When PtSe in P4₂/mmc, tetragonal is calculated with r2SCAN, the highest polar longitudinal frequency is 272 cm-1. When BaAu2SnS4 in C2221 is calculated with r2SCAN and r2SCAN+rVV10, the highest polar longitudinal frequency is 353 cm-1. When ordered MgGe₀.₅Si₀.₅N₂ in Pmn2₁, orthorhombic is calculated with r2SCAN, the highest polar longitudinal frequency is 959 cm-1. We ran r2SCAN and r2SCAN+rVV10 on BiNO₄ in Pcca, orthorhombic and found that its highest polar longitudinal frequency is 1639 cm-1. We ran r2SCAN and HSE06 on monoclinic CuF₂ and found that its highest polar longitudinal frequency is 620 cm-1. We ran r2SCAN+U and HSE06 on Mg₂O₆SnV in P1, triclinic and found that its highest polar longitudinal frequency is 818 cm-1. We ran r2SCAN+U and HSE06 on As₂F₁₂MnO₄S₂ in Fdd2, orthorhombic and found that its highest polar longitudinal frequency is 1338 cm-1. When LiCa2SiN3 in P21/c is calculated with r2SCAN, the highest polar longitudinal frequency is 950 cm-1. We ran r2SCAN+U and HSE06 on FeNaO₈Se₂ in C2/m, monoclinic and found that its highest polar longitudinal frequency is 996 cm-1. When FeO₆V₂ in C2/c, monoclinic is calculated with r2SCAN+U and HSE06, the highest polar longitudinal frequency is 1011 cm-1. We ran r2SCAN on O₁₂Sc₄Ti₃ in P1̄, triclinic and found that its highest polar longitudinal frequency is 809 cm-1. We ran r2SCAN and r2SCAN+rVV10 on Ba3As14 in P21/c and found that its highest polar longitudinal frequency is 264 cm-1. When AgGaSe₄Zn₂ in I4̄2m, tetragonal is calculated with r2SCAN, the highest polar longitudinal frequency is 268 cm-1. When AgO₆TeTi in C2/c, monoclinic is calculated with r2SCAN and HSE06, the highest polar longitudinal frequency is 742 cm-1. We ran r2SCAN on O₄PtZn₂ in P4₃22, tetragonal and found that its highest polar longitudinal frequency is 656 cm-1. When Cs₄O₄Sn in P2₁/c, monoclinic is calculated with r2SCAN and r2SCAN+rVV10, the highest polar longitudinal frequency is 644 cm-1. We ran r2SCAN and r2SCAN+rVV10 on AlSe in P63mc and found that its highest polar longitudinal frequency is 461 cm-1. We ran r2SCAN on BaBr₂F₈ in I4̄, tetragonal and found that its highest polar longitudinal frequency is 576 cm-1. We ran r2SCAN on F₆LiP in R3̄, rhombohedral and found that its highest polar longitudinal frequency is 934 cm-1. We ran r2SCAN on OSeSrZn in Cmc2₁, orthorhombic and found that its highest polar longitudinal frequency is 579 cm-1. When AlCa₂InS₅ in Cmc2₁, orthorhombic is calculated with r2SCAN, the highest polar longitudinal frequency is 525 cm-1. When C16H12Cl2CoN8 in P-1 is calculated with r2SCAN+rVV10 and HSE06, the highest polar longitudinal frequency is 3198 cm-1. When Ba₂InLaS₅ in Cmc2₁, orthorhombic is calculated with r2SCAN and r2SCAN+rVV10, the highest polar longitudinal frequency is 351 cm-1. We ran r2SCAN on Ba2V2O7 in P-1 and found that its highest polar longitudinal frequency is 954 cm-1.